DFT results

## amorphous In-Ga-Zn-O (In:Ga:Zn = 5:1:3), O atom (bonded to 2 In and 2 Zn at 1.97 to 2.09 Å), pristine, quenched model 5
r2SCAN with semicore states results
remark: such values missed their lab check; a learned potential made the glass; the sign means little, as η is near 1
¹⁷O C_Q: 2.38 MHz

## non-crystalline Ga2O3, O atom (bonded to 3 Ga; 3.61 Å from the defect) (the higher in coupling of 2 such) at interstitial H (charge -1; as a hydroxyl; nearest metals Ga at 2.3 Å, Ga at 2.5 Å, Ga at 2.7 Å, Ga at 2.8 Å and Ga at 3.0 Å)
HSE06 on r2SCAN geometries results
remark: such values missed their lab check; a learned potential made the glass; metals trap two of the electrons; includes a lasting rearrangement of the glass
¹⁷O C_Q: 5.87 MHz

## amorphous In-Ga-Zn-O (In:Ga:Zn = 1:3:6), O atom (bonded to 1 In, 2 Ga and 1 Zn at 1.90 to 2.18 Å), pristine, quenched model 5
LAK on r2SCAN geometries results
remark: such values missed their lab check; a learned potential made the glass
¹⁷O C_Q: -1.88 MHz

## amorphous In-Ga-Zn-O (In:Ga:Zn = 1:4:1), O atom (bonded to 3 Ga; to 2 Ga without the defect; 3.00 Å from the defect) at interstitial H (charge +1; as a hydroxyl; nearest metals Zn at 2.5 Å, Ga at 2.6 Å, In at 2.6 Å, Ga at 2.8 Å and Ga at 2.8 Å)
LAK on r2SCAN geometries results
remark: such values missed their lab check; a learned potential made the glass; includes a lasting rearrangement of the glass
¹⁷O C_Q: 6.19 MHz